Simulation summary

With r2SCAN meta-GGA, we obtain for HfVPd2Si4 (P4/mmm) an E_form of -0.39 eV per atom. With HSE06 hybrid DFT, we obtain for Heusler NbRu2Al an E_form of -0.94 eV per atom. Calculations on FeSi-type RuGe with rSCAN (remark: doubtful: it includes the strain energy of another functional's geometry) yield an E_form of -0.28 eV per atom. With r2SCAN+SOC, we obtain for Rh3Pt3Au2Zn4 (I4/mmm, no. 139) an E_form of -0.30 eV per atom. With DFT (PBEsol), we obtain for Al3NPAs (P3m1) an E_form of -0.49 eV per atom. With r2SCAN meta-GGA, we obtain for Cu3VSe3Te (R3m, no. 160) an E_form of -0.51 eV per atom. Calculations on InAl3P2Sb2 (Cmm2, no. 35) with PET-OMAD-S (machine-learned potential) yield an E_form of -0.23 eV per atom. Calculations on Ag2CdSiSe4 (Pmn2_1, no. 31) with MS-PBEl (remark: doubtful: it includes the strain energy of another functional's geometry) yield an E_form of -0.32 eV per atom. With DFT-LDA, we obtain for ZrMoSe4 (P-6m2, no. 187) an E_form of -0.89 eV per atom. Calculations on LiNbOsSn (F-43m, no. 216) with DFT-LDA yield an E_form of -0.35 eV per atom. With r2SCAN meta-GGA, we obtain for Ta5MoSi2 (P-4m2, no. 115) an E_form of -0.34 eV per atom. Calculations on LaRhSi3 (I4mm) with DFT-LDA yield an E_form of -0.91 eV per atom. Calculations on KAuF4 (I4/mcm) with r2SCAN meta-GGA yield an E_form of -1.97 eV per atom. With DFT (PBEsol), we obtain for Ca2Cd3Se4Te (Cm, no. 8) an E_form of -1.02 eV per atom. Calculations on HfZr2S6 (P-31m, no. 162) with r2SCAN+D3(BJ) yield an E_form of -1.89 eV per atom. Calculations on Zn2PtAg (P4/mmm, no. 123) with rev-vdW-DF2 (remark: doubtful: it includes the strain energy of another functional's geometry) yield an E_form of -0.27 eV per atom. With r2SCAN meta-GGA, we obtain for HfAu2Mg (P4/mmm, no. 123) an E_form of -0.54 eV per atom. Calculations on MnHfBr6 (R-3) with HSE06 hybrid DFT yield an E_form of -1.46 eV per atom. With DFT (PBEsol), we obtain for Cs2K2ZnSb2 (R-3m) an E_form of -0.41 eV per atom. Calculations on InGa2AlSb4 (Amm2, no. 38) with PET-MAD-S 1.6 (machine-learned potential) yield an E_form of -0.22 eV per atom. Calculations on Ta3Be2 (P4/mbm, no. 127) with PET-OMAD-S (machine-learned potential) yield an E_form of -0.17 eV per atom. With r2SCAN meta-GGA, we obtain for Ba2MgCaSe4 (P2/m, no. 10) an E_form of -2.05 eV per atom. With DFT (PBEsol), we obtain for RbKPtH2 (R3m, no. 160) an E_form of -0.26 eV per atom. With PET-MAD-S 1.6 (machine-learned potential), we obtain for AuCu2Al (Pmmm, no. 47) an E_form of -0.17 eV per atom.